Simulation summary

When Zr₅Ga₃O (zirconium gallium oxide) in P6₃/mcm, #193 is calculated with r²SCAN, the elastic tensor component C11 is 250 GPa, the elastic tensor component C12 is 99.9 GPa, the elastic tensor component C13 is 75.6 GPa, the elastic tensor component C33 is 225 GPa and the elastic tensor component C44 is 88.3 GPa.
When BaAg₂S₂ (barium silver sulfide) in I4/mmm, #139 is calculated with r²SCAN, the elastic tensor component C11 is 106 GPa, the elastic tensor component C12 is 35.2 GPa, the elastic tensor component C13 is 40.1 GPa, the elastic tensor component C33 is 97.3 GPa, the elastic tensor component C44 is 16.6 GPa and the elastic tensor component C66 is 24.3 GPa.
When Ag₂MnAlTe₄ (silver manganese aluminum telluride) in I-4, #82 is calculated with r2SCAN+rVV10, the elastic tensor component C11 is 53.5 GPa, the elastic tensor component C12 is 45.1 GPa, the elastic tensor component C13 is 43.4 GPa, the elastic tensor component C33 is 56.2 GPa, the elastic tensor component C44 is 11.5 GPa and the elastic tensor component C66 is 14.3 GPa.
We ran r²SCAN on Y₂InN (yttrium indium nitride) in Cmcm, #63 and found that its elastic tensor component C11 is 180 GPa, its elastic tensor component C12 is 42.2 GPa, its elastic tensor component C13 is 50.5 GPa, its elastic tensor component C22 is 158 GPa, its elastic tensor component C23 is 49.8 GPa and its elastic tensor component C33 is 211 GPa.
When SrRh₂GeAs in I4mm, #107 is calculated with r²SCAN, the elastic tensor component C11 is 171 GPa, the elastic tensor component C12 is 60.1 GPa, the elastic tensor component C13 is 60.8 GPa, the elastic tensor component C33 is 68.6 GPa, the elastic tensor component C44 is 54.8 GPa and the elastic tensor component C66 is 69.4 GPa.
We ran r²SCAN on SrCa in Pmmn and found that its elastic tensor component C11 is 28.0 GPa, its elastic tensor component C12 is 13.4 GPa, its elastic tensor component C13 is 2.9 GPa, its elastic tensor component C22 is 16.3 GPa, its elastic tensor component C23 is 13.3 GPa and its elastic tensor component C33 is 26.0 GPa.
When LiNiO2 in C2/m is calculated with r2SCAN+U, the elastic tensor component C11 is 271 GPa, the elastic tensor component C12 is 81.1 GPa, the elastic tensor component C13 is 55.6 GPa, the elastic tensor component C22 is 370 GPa, the elastic tensor component C23 is 64.7 GPa and the elastic tensor component C33 is 219 GPa.
We ran r²SCAN on Ag₃Zn₄Al₄ intermetallic in P-1, #2 and found that its elastic tensor component C24 is 9.9 GPa, its elastic tensor component C25 is -3.8 GPa, its elastic tensor component C26 is -22.5 GPa, its elastic tensor component C34 is 11.5 GPa, its elastic tensor component C35 is -3.8 GPa and its elastic tensor component C36 is 0.0 GPa.
When Tl₂Cu(SeO₄)₂·6H₂O in P2₁/c, #14 is calculated with r²SCAN, the elastic tensor component C44 is 8.5 GPa, the elastic tensor component C55 is 14.7 GPa, the elastic tensor component C66 is 5.7 GPa, the elastic tensor component C15 is -6.9 GPa, the elastic tensor component C25 is 1.3 GPa and the elastic tensor component C35 is -2.5 GPa.
We ran r²SCAN on Ca4LaO(BO3)3 in Cm and found that its elastic tensor component C46 is 6.6 GPa.
We ran r²SCAN on Pd₃AgZn intermetallic in C2/m, #12 and found that its elastic tensor component C46 is -8.4 GPa.
We ran r2SCAN+U on Li₃MnO₄ (lithium manganese oxide) in Pmn2₁, #31 and found that its elastic tensor component C44 is 34.5 GPa, its elastic tensor component C55 is 40.2 GPa and its elastic tensor component C66 is 34.4 GPa.
We ran r²SCAN on Ti₅In₃ intermetallic in Cmmm, #65 and found that its elastic tensor component C11 is 150 GPa, its elastic tensor component C12 is 65.9 GPa, its elastic tensor component C13 is 89.7 GPa, its elastic tensor component C22 is 139 GPa, its elastic tensor component C23 is 91.7 GPa and its elastic tensor component C33 is 124 GPa.
When Mn₃GeC in Pm-3m, #221 is calculated with r²SCAN, the elastic tensor component C11 is 211 GPa, the elastic tensor component C12 is 43.3 GPa and the elastic tensor component C44 is 50.1 GPa.
When Ta₅Co₄P₄ (tantalum cobalt phosphide) in I4/m, #87 is calculated with r²SCAN, the elastic tensor component C11 is 418 GPa, the elastic tensor component C12 is 147 GPa, the elastic tensor component C13 is 175 GPa, the elastic tensor component C33 is 404 GPa, the elastic tensor component C44 is 144 GPa and the elastic tensor component C66 is 124 GPa.
When Co₂ZnGa₂ intermetallic in P4/mbm, #127 is calculated with r²SCAN, the elastic tensor component C11 is 218 GPa, the elastic tensor component C12 is 122 GPa, the elastic tensor component C13 is 118 GPa, the elastic tensor component C33 is 168 GPa, the elastic tensor component C44 is 99.1 GPa and the elastic tensor component C66 is 68.1 GPa.
When Ru3ZnSi2 in P4/mmm is calculated with r²SCAN, the elastic tensor component C11 is 421 GPa, the elastic tensor component C12 is 178 GPa, the elastic tensor component C13 is 155 GPa, the elastic tensor component C33 is 362 GPa, the elastic tensor component C44 is 102 GPa and the elastic tensor component C66 is 113 GPa.
When YFe₅P₃ (yttrium iron phosphide) in Pnma, #62 is calculated with r²SCAN, the elastic tensor component C44 is 93.0 GPa, the elastic tensor component C55 is 74.9 GPa and the elastic tensor component C66 is 92.6 GPa.
We ran r²SCAN on AgBiOSe in P4/nmm, #129 and found that its elastic tensor component C11 is 139 GPa, its elastic tensor component C12 is 71.8 GPa, its elastic tensor component C13 is 53.2 GPa, its elastic tensor component C33 is 104 GPa, its elastic tensor component C44 is 25.5 GPa and its elastic tensor component C66 is 52.6 GPa.
When MnPtCr₂O₈ (manganese platinum chromium oxide) in Cmmm, #65 is calculated with r2SCAN+U, the elastic tensor component C11 is 552 GPa, the elastic tensor component C12 is 38.7 GPa, the elastic tensor component C13 is 152 GPa, the elastic tensor component C22 is 449 GPa, the elastic tensor component C23 is 166 GPa and the elastic tensor component C33 is 486 GPa.
When ScInSe2 in R-3m is calculated with r2SCAN+rVV10, the elastic tensor component C11 is 88.4 GPa, the elastic tensor component C12 is 23.8 GPa, the elastic tensor component C13 is 28.9 GPa, the elastic tensor component C33 is 90.3 GPa, the elastic tensor component C44 is 28.6 GPa and the elastic tensor component C14 is 11.4 GPa.
When SrZn₄ intermetallic in I4/mmm, #139 is calculated with r²SCAN, the elastic tensor component C11 is 98.2 GPa, the elastic tensor component C12 is 18.1 GPa, the elastic tensor component C13 is 48.1 GPa, the elastic tensor component C33 is 74.9 GPa, the elastic tensor component C44 is 30.1 GPa and the elastic tensor component C66 is 17.3 GPa.
We ran r2SCAN+rVV10 on C₁₂H₁₁ClN₂O in P2₁, #4 and found that its elastic tensor component C44 is 5.0 GPa, its elastic tensor component C55 is 7.7 GPa, its elastic tensor component C66 is 7.0 GPa, its elastic tensor component C15 is 5.6 GPa, its elastic tensor component C25 is 2.2 GPa and its elastic tensor component C35 is 1.0 GPa.
We ran r2SCAN+U on CoV5(PO4)6 in P1 and found that its elastic tensor component C45 is -5.5 GPa, its elastic tensor component C46 is -3.6 GPa and its elastic tensor component C56 is 8.2 GPa.